Calculated properties

compound & system & theory & remark & result \\
\hline
clean NiAl(110) & C atom (bonded to 3 H, and to Al and 2 Ni of the surface) of intact adsorbed CH3, coverage 1.08 × 10¹⁴ cm⁻² & r²SCAN on r²SCAN+rVV10 geometries & - & Q_Bader of C (ground state) -0.71 e; Bader charge of C with the core hole (hole charge included) -1.35 e; ΔN_Bader of the adsorbate (core-hole state minus ground state, overestimates charge transfer) 0.51 \\
non-crystalline SiO2 carrying 4.1 fluorine atoms per nm² of surface & C atom (bonded to H and 2 C; one of 3 alike) of intact adsorbed pyridine, coverage 0.69 × 10¹⁴ cm⁻² & r²SCAN on r²SCAN+rVV10 geometries & one small patch, and a learned potential made the glass; the surface is metastable, as it has a lower form & Q_Bader of C (ground state) 0.03 e; Bader charge of C with the core hole (hole charge included) -1.24 e; ΔN_Bader of the adsorbate (core-hole state minus ground state, overestimates charge transfer) 0.09; spread of the C 1s initial-state shifts across like atoms (highest minus lowest) 0.35 eV \\
bare monoclinic HfO2(-111) & C atom (bonded to 3 H and Al, and to Hf of the surface) of intact adsorbed AlMe2Cl, coverage 0.76 per nm² & r²SCAN on r²SCAN+rVV10 geometries & - & Q_Bader of C (ground state) -0.71 e; Bader charge of C with the core hole (hole charge included) -1.37 e; ΔN_Bader of the adsorbate (core-hole state minus ground state, overestimates charge transfer) 0.15 \\
gaseous N,N'-dimethyl-2,4-pentanediimine (enamine) (Hnacnac) & C atom (bonded to 3 H and N; C-N 1.45 Å), isolated molecule & r²SCAN on r²SCAN+rVV10 geometries & - & Q_Bader of C (ground state) 0.38 e; Bader charge of C with the core hole (hole charge included) -0.77 e \\
Ru(0001) with a quarter monolayer of atomic oxygen adsorbed at hcp hollows in a (2×2) arrangement & C atom (bonded to 2 H, N and C; C-N 1.46 Å, C-C 1.51 Å; one of 2 alike) of intact adsorbed NEt3, coverage 0.99 × 10¹⁴ cm⁻² & r²SCAN on r²SCAN+rVV10 geometries & - & Q_Bader of C (ground state) 0.32 e; Bader charge of C with the core hole (hole charge included) -0.73 e; ΔN_Bader of the adsorbate (core-hole state minus ground state, overestimates charge transfer) 0.40 \\
(2×1)-reconstructed Si(100) surface with each dimer atom capped by one H & C atom (in C7H10Ru; bonded to 3 C and Ru) of the adsorbed product of the step Si-H* + Ru(EtCp)(dmpd) → Si-Ru(EtCp)* + Hdmpd (dmpd = 2,4-dimethylpentadienyl), coverage 0.85 × 10¹⁴ cm⁻² & r²SCAN on r²SCAN+rVV10 geometries & the product may have lower forms; less sure, as electrons probably drifted into a level that the hole pulls down & Bader charge of C with the core hole (hole charge included) -1.18 e; ΔN_Bader of the adsorbate (core-hole state minus ground state, overestimates charge transfer) 0.45 \\
clean (111) surface of copper & C atom (in C6H6N; bonded to N and 2 C) of the adsorbed product of the step aniline → NHPh* + H* (aniline dissociates at a bond to H), coverage 1.14 × 10¹⁴ cm⁻² & r²SCAN on r²SCAN+rVV10 geometries & the product may have lower forms & Q_Bader of C (ground state) 0.34 e; Bader charge of C with the core hole (hole charge included) -0.86 e; ΔN_Bader of the adsorbate (core-hole state minus ground state, overestimates charge transfer) 0.67 \\
clean (111) surface of iridium & C atom (in C14H17Ru; bonded to H and 2 C, and to Ir of the surface; one of 2 alike) of reacted Ru(EtCp)2 (split into C14H17Ru (on Ir) and H (on Ir)), coverage 0.98 × 10¹⁴ cm⁻² & r²SCAN on r²SCAN+rVV10 geometries & other products may be lower & Q_Bader of C (ground state) -0.07 e; Bader charge of C with the core hole (hole charge included) -1.16 e; ΔN_Bader of the adsorbate (core-hole state minus ground state, overestimates charge transfer) 0.96; spread of the C 1s initial-state shifts across like atoms (highest minus lowest) 0.25 eV \\